Calculated properties

When Zr4Ta2Si3C2 (space group C2) is calculated with GGA-PBEsol, the calculated band gap is 0.00 eV. We ran GGA-PBEsol on Ti4Ga2Sn5Ge (space group Cm) and found that its calculated band gap is 0.00 eV. We ran optPBE-vdW on the PrNiGe2 (001) surface (space group Cmcm) (4.2 Å slab) and found that its calculated band gap is 0.00 eV. We ran HSE12s on the BeZnTe2 (11-20) surface (space group P3m1) (10.3 Å slab) and found that its calculated band gap is 2.69 eV. When CsAuTeSe2 (space group C2/c) is calculated with HSE06, the calculated band gap is 2.00 eV. We ran r²SCAN+D3(BJ)-ATM on GaAlNP (space group Pmc21) and found that its calculated band gap is 0.57 eV. We ran HSE12s on the 1T-Li2NiO2 (0001) surface (9.9 Å slab) and found that its calculated band gap is 3.44 eV. When SrO2 (space group Immm) is calculated with HSE06, the calculated band gap is 4.29 eV. We ran HSE06 on the Cs4TeHI (100) surface (space group I4mm) (8.5 Å slab) and found that its calculated band gap is 1.20 eV. We ran HSEsol on the Fe4Pt3Ni (110) surface (space group P4/mmm) (7.5 Å slab) and found that its calculated band gap is 0.00 eV. When the MnFeAl2 (110) surface (space group Fm-3m) (6.1 Å slab) is calculated with optPBE-vdW, the calculated band gap is 0.00 eV. We ran r²SCAN+SOC on the (110) surface of Ru3PtGeSi3 (space group P4mm) (6.3 Å film) and found that its calculated band gap is 0.00 eV.